Calculated properties

Q: What does LAK on r2SCAN geometries give for a Ga atom (with a share of the trapped electrons; neighbours O at 1.85, 1.93 and 1.98 Å; nearest metal Ga at 2.55 Å; 1.46 Å from the defect) at an O vacancy (charge 0; the missing O was bonded to 2 Ga and 1 Zn; nearest metals Ga at 1.3 Å, Ga at 1.5 Å, Zn at 3.1 Å, Ga at 3.9 Å and In at 3.9 Å) in amorphous InGaZnO4 of low density (5.24 g/cm³) (remark: such values missed their lab check; a learned potential made the glass)?
A: The quadrupole coupling C_Q of ⁷¹Ga is -27.5 MHz and the field-gradient asymmetry η is 0.63.

Q: What does r2SCAN with semicore states give for a Ga atom (bonded to 5 O at 1.90 to 2.01 Å) in amorphous Ga-Zn oxide (Ga:Zn = 5:1) (defect-free, quenched sample 8) (remark: such values missed their lab check; a learned potential made the glass)?
A: The quadrupole coupling C_Q of ⁷¹Ga is 7.8 MHz.

Q: What does r2SCAN give for a Ga atom (bonded to 4 O; 3.24 Å from the defect) at interstitial H (charge -1; as H on metal; nearest metals Zn at 1.6 Å, Zn at 2.0 Å, Zn at 2.4 Å, Ga at 2.5 Å and Ga at 2.9 Å) in amorphous Ga-Zn oxide (Ga:Zn = 1:2) (remark: such values missed their lab check; a learned potential made the glass; usually not the lowest form at this charge; includes a lasting rearrangement of the glass; the sign means little, as η is near 1)?
A: The quadrupole coupling C_Q of ⁷¹Ga is 12.9 MHz and the field-gradient asymmetry η is 0.90.

Task: estimate the r2SCAN result for a Ga atom (neighbours O at 1.81, 1.82 and 1.88 Å; H at 1.66 Å; nearest metal Zn at 2.93 Å; 1.66 Å from the defect) at an O vacancy holding two H (charge +2; as one H on metal and a hydroxyl; the missing O was bonded to 2 Ga and 1 Zn; nearest metals Zn at 1.7 Å, Ga at 1.8 Å, Ga at 3.0 Å, Ga at 3.1 Å and Ga at 3.6 Å) in amorphous Ga-Zn oxide (Ga:Zn = 1:1) (remark: such values missed their lab check; a learned potential made the glass; includes a lasting rearrangement of the glass).
Answer: quadrupole coupling C_Q of ⁷¹Ga -14.2 MHz and field-gradient asymmetry η 0.43

Q: What does LAK on r2SCAN geometries give for a Ga atom (bonded to 4 O; 3.33 Å from the defect) at an O vacancy (charge +2; the missing O was bonded to 2 Ga and 1 Zn; nearest metals Ga at 2.1 Å, Zn at 2.6 Å, Zn at 3.0 Å, Ga at 3.3 Å and Zn at 3.4 Å) in amorphous Ga-Zn-O with Ga:Zn = 1:5 (remark: such values missed their lab check; a learned potential made the glass)?
A: The quadrupole coupling C_Q of ⁷¹Ga is 13.1 MHz.

Task: estimate the HSE06 on r2SCAN geometries result for a Ga atom (bonded to 5 O; 3.89 Å from the defect) at interstitial H (charge -1; as H on metal; nearest metals Ga at 1.7 Å, In at 2.1 Å, Zn at 3.5 Å, Ga at 3.6 Å and Ga at 3.8 Å) in amorphous mixed oxide of indium, gallium and zinc in the atomic proportions 1:2:1 (remark: such values missed their lab check; a learned potential made the glass; usually not the lowest form at this charge; includes a lasting rearrangement of the glass; the sign means little, as η is near 1).
Answer: quadrupole coupling C_Q of ⁷¹Ga -9.8 MHz

Q: What does r2SCAN with semicore states give for a Ga atom (bonded to 4 O at 1.83 to 1.86 Å) in amorphous In-Ga oxide (In:Ga = 1:2) (defect-free, quenched sample 3) (remark: such values missed their lab check; a learned potential made the glass)?
A: The quadrupole coupling C_Q of ⁷¹Ga is 5.6 MHz.

Q: What does r2SCAN give for a Ga atom (with a share of the trapped electrons; neighbours O at 1.84, 1.90 and 1.99 Å; nearest metal In at 2.82 Å; 1.6 Å from the defect) at an O vacancy with one H 2.3 Å away (charge -1; as H on metal; the missing O was bonded to 4 In; the metals nearest to the vacant site are Ga at 1.6 Å, In at 2.2 Å, In at 2.3 Å, In at 2.6 Å and In at 3.7 Å) in amorphous In-Ga-O with In:Ga = 3:1 (remark: such values missed their lab check; a learned potential made the glass; it may ionize in a larger cell; metals trap two of the electrons, and in HSE06 such forms are almost never as stable as charge +1; the sign means little, as η is near 1)?
A: The quadrupole coupling C_Q of ⁷¹Ga is 24.9 MHz and the field-gradient asymmetry η is 0.88.

Q: What does HSE06 on r2SCAN geometries give for a Ga atom (bonded to 4 O; 2.40 Å from the defect) at interstitial H (charge +1; as a hydroxyl; nearest metals Ga at 2.4 Å, Ga at 2.4 Å, Ga at 2.6 Å, Ga at 2.9 Å and Ga at 2.9 Å) in amorphous Ga-Zn-O with Ga:Zn = 2:1 (remark: such values missed their lab check; a learned potential made the glass; includes a lasting rearrangement of the glass)?
A: The quadrupole coupling C_Q of ⁷¹Ga is -26.0 MHz.

Task: estimate the LAK on r2SCAN geometries result for a Ga atom (bonded to 4 O; 3.31 Å from the defect) at an O vacancy holding one H (charge +1; as H on metal; the missing O was bonded to 2 In, 1 Ga and 1 Zn; nearest metals In at 2.0 Å, Zn at 2.1 Å, In at 2.4 Å, Ga at 3.0 Å and Ga at 3.3 Å) in amorphous mixed oxide of indium, gallium and zinc in the atomic proportions 1:3:2 (remark: such values missed their lab check; a learned potential made the glass).
Answer: quadrupole coupling C_Q of ⁷¹Ga -14.8 MHz

Task: estimate the r2SCAN result for a Ga atom (bonded to 4 O; to 5 O without the defect; 2.11 Å from the defect) at an O vacancy (charge +2; the missing O was bonded to 2 In and 1 Ga; nearest metals Ga at 2.1 Å, In at 2.2 Å, In at 2.3 Å, In at 3.2 Å and Zn at 3.3 Å) in amorphous mixed oxide of indium, gallium and zinc in the atomic proportions 3:1:1 (remark: such values missed their lab check; a learned potential made the glass; includes a lasting rearrangement of the glass; the sign means little, as η is near 1).
Answer: quadrupole coupling C_Q of ⁷¹Ga 7.9 MHz and field-gradient asymmetry η 0.97

Task: estimate the LAK on r2SCAN geometries result for a Ga atom (bonded to 4 O at 1.80 to 1.87 Å) in amorphous In-Ga-O with In:Ga = 1:5 (undefected host, quenched structure no. 5) (remark: such values missed their lab check; a learned potential made the glass).
Answer: quadrupole coupling C_Q of ⁷¹Ga -12.6 MHz

Q: What does r2SCAN give for a Ga atom (bonded to 3 O and 1 H; to 4 O without the defect; 1.75 Å from the defect) at an O vacancy holding two H (charge 0; as two H on metals; the missing O was bonded to 3 Ga; nearest metals Ga at 1.8 Å, Ga at 1.9 Å, Ga at 2.0 Å, Ga at 2.8 Å and Ga at 3.2 Å) in amorphous Ga2O3 (remark: such values missed their lab check; a learned potential made the glass)?
A: The quadrupole coupling C_Q of ⁷¹Ga is 26.0 MHz and the field-gradient asymmetry η is 0.35.

Task: estimate the HSE06 on r2SCAN geometries result for a Ga atom (neighbours O at 1.77, 1.80 and 1.82 Å; nearest metal Zn at 3.12 Å; 2.39 Å from the defect) at an O vacancy (charge +2; the missing O was bonded to 1 In, 1 Ga and 1 Zn; nearest metals Ga at 2.4 Å, Zn at 2.6 Å, In at 2.6 Å, Ga at 2.8 Å and Ga at 2.9 Å) in amorphous mixed oxide of indium, gallium and zinc in the atomic proportions 1:4:1 (remark: such values missed their lab check; a learned potential made the glass).
Answer: quadrupole coupling C_Q of ⁷¹Ga 64.6 MHz and field-gradient asymmetry η 0.23

Task: estimate the LAK on r2SCAN geometries result for a Ga atom (bonded to 4 O; 3.62 Å from the defect) at interstitial H (charge -1; as H on metal; nearest metals Ga at 1.7 Å, Zn at 1.7 Å, Ga at 2.5 Å, In at 3.5 Å and In at 3.6 Å) in amorphous mixed oxide of indium, gallium and zinc in the atomic proportions 2:3:1 (remark: such values missed their lab check; a learned potential made the glass; usually not the lowest form at this charge; includes a lasting rearrangement of the glass; the sign means little, as η is near 1).
Answer: quadrupole coupling C_Q of ⁷¹Ga -23.4 MHz

Task: estimate the r2SCAN result for a Ga atom (bonded to 4 O; 3.39 Å from the defect) at an O vacancy holding one H (charge -1; as H on metal; the missing O was bonded to 2 In and 1 Ga; nearest metals In at 1.9 Å, In at 2.1 Å, Ga at 2.4 Å, Ga at 3.3 Å and Ga at 3.4 Å) in amorphous mixed oxide of indium, gallium and zinc in the atomic proportions 3:2:1 (remark: such values missed their lab check; a learned potential made the glass; it may ionize in a larger cell; metals trap two of the electrons, and in HSE06 such forms are almost never as stable as charge +1).
Answer: quadrupole coupling C_Q of ⁷¹Ga 23.7 MHz and field-gradient asymmetry η 0.61